GeO6Si2 (C2) ((001) in-plane biaxial strain of +2%) was studied in rigid-ion Morse (force field), where its volume per atom equals 14.3 A^3/atom.
Cd2Zn3O5 (Imm2) (on the lattice of Mg2Zn3O5) was studied in DFT-PBE, where its average distance from each atom to its closest neighbor equals 1.956 angstrom and its average Cd-site bond length (4 nearest neighbors) equals 2.131 angstrom.
Heusler TiRu2Al (Fm-3m) was studied in DFT (r2SCAN), where its C44 equals 100.2 GPa, its ν_VRH equals 0.307, its vL (polycrystal) equals 6.629 km/s, its polycrystalline shear wave velocity equals 3.499 km/s and its Debye temperature ΘD from the average sound velocity equals 484.3 K.
Within DFT-PBE, ordered Ge0.25Si0.75O2 (C2/m) ((010) in-plane biaxial strain of -1%) is found to have a me* of 0.43 m_0.
galaxite (manganese aluminate) was studied in SevenNet-0 (machine-learned potential), where its volume per atom equals 10.2 A^3/atom.
Within optB88-vdW, tungsten tin selenide (WSnSe4) (P3m1) (remark: doubtful: it includes the strain energy of another functional's geometry) is found to have a formation enthalpy of -0.17 eV per atom.
the Cr-Ga compound Cr2Ga (I4/mmm) was studied in SevenNet-l3i5 (machine-learned potential) (remark: without LO-TO splitting), where its maximum zone-center phonon frequency (no LO-TO splitting) equals 310 1/cm.
Within DFT-PBEsol, lanthanum manganese silicide (LaMnSi) (P4/nmm) (alternating spin-up and spin-down (110) planes) is found to have a ρ of 6.226 g/cc and an average distance from each atom to its closest neighbor of 2.600 angstrom.
Within WC, yttrium scandium indium nitride (YSc2In2N5) (R3m) is found to have a calculated electronic band gap of 1.19 eV.
Within DFT (r2SCAN), VMo3Te2S6 (Pm) (+1.6% uniaxial strain along [100]) is found to have a DOS within ~0.4 eV of EF of 0.352 states/eV per atom.
When SiC (F-43m) is measured, the band gap is 2.2 eV (3C, 298 K). 3C-silicon carbide was studied in GW (G0W0@PBE), where its calculated electronic band gap equals 2.23 eV.
the Cu-Ir-Pt compound Cu6Ir3Pt (P-6m2) was studied in AM05, where its DOS within ~0.2 eV of EF equals 0.940 states/eV per atom.
ordered AlP0.5As0.5 (R-3m) ((0001) in-plane biaxial strain of +1%) was studied in DFT-PBE, where its lattice parameter along the a axis equals 3.672 angstrom, its unit cell dimension c equals 18.10 angstrom, its ρ equals 3.766 g/cc, its average distance from each atom to its closest neighbor equals 2.579 angstrom, its minimum distance from P to its nearest neighbors equals 2.554 angstrom and its largest P–ligand distance in the first coordination shell equals 2.554 angstrom.
holmium iron boride (HoFeB4) (Pbam) was studied in DFT-PBE, where its volume per atom equals 9.3 A^3/atom.
Sb2STe2 (R3m) (at 6 GPa) was studied in HSEsol, where its calculated minimum direct band gap equals 0.166 eV.
Within DFT-PBEsol, InB2N3 (Cmc21) (-0.75% biaxial strain in the (100) plane) is found to have a strain energy of 2.143 meV per atom and a ⟨σ∥⟩ (tension positive) of -5.579 GPa.